First-principles data

r2SCAN on HSE06 geometries gives the point defect Pd_{Si} in 4H-silicon carbide (4H polytype, charge -1, spin 3/2, on the hexagonal site of Si, about C3v symmetry, nucleus: Si with 4 C at 1.87 to 1.89 Å, 6.18 Å from the atom with the most spin, mean of 3 alike) a ∫(ρ↑ − ρ↓) dV over the atom's Voronoi cell of 0.004 electrons.
DD-PBE0 on HSE06 geometries predicts that the point defect Hg_{Hf} in monoclinic hafnia (space group P2₁/c) (charge -1, spin 1/2, about C1 symmetry, nucleus: Hg with 6 O at 2.12 to 2.40 Å, part of the defect, 2.21 Å from the atom with the most spin) has a ∫(ρ↑ − ρ↓) dV over the atom's Voronoi cell of 0.196 electrons.